Computed values

| crystal | symmetry | method | remark | heat of formation [eV atom⁻¹] |
|---|---|---|---|---|
| Zr₂PdCo₃Si₄ | C222, No. 21 | PET-OMat-S (machine-learned potential) | - | -0.8 |
| Co₆Ti₇ | R-3m, No. 166 | DFT-HSE06 | doubtful: it includes the strain energy of another functional's geometry | 0.0 |
| Cd3Sn2PbAs3Sb3 | Cm | DFT-PBEsol | - | 0.0 |
| InCu₂Ce₂ | P4/mbm, No. 127 | DFT-PBEsol | - | -0.2 |
| Ru₃Ti₅ | P4/mmm, No. 123 | SOGGA | doubtful: it includes the strain energy of another functional's geometry | -0.6 |
| Fe7Ga3 | C2/m | DFT-PBEsol | - | -0.1 |
| SrPtSb2 | Cmcm | PET-OMat-S (machine-learned potential) | - | -0.7 |
| AlIn₂F₆ | C2/m, No. 12 | r2SCAN+D4 | - | -3.0 |